H_i near the Al2O3/Al0.25Ga0.75N(0001) interface, 1.2 Å into the amorphous Al2O3 from interface 1, the Ga face, (0001), of Al0.25Ga0.75N against Al2O3, bonded to 1 O at charge +1, bonded to 1 Al at charge -1, Fermi level at the VBM of Al0.25Ga0.75N, against H2 molecules
functional: DFT-HSE06
remark: one site in one model; the H stays a proton, with its electrons on the stack's own atoms; not checked against measurements
formation energy of the 0 charge state: 1.55 eV

isolated neutral In–Pt atom pair, best candidate found for the electronic ground state
functional: scalar-relativistic r²SCAN
E_HOMO at R = 0.9 Å: -5.01 eV
E_HOMO at R = 1 Å: -5.68 eV
E_HOMO at R = 1.1 Å: -5.22 eV
E_HOMO at R = 1.2 Å: -4.60 eV
E_HOMO at R = 1.3 Å: -3.99 eV
E_HOMO at R = 1.4 Å: -3.93 eV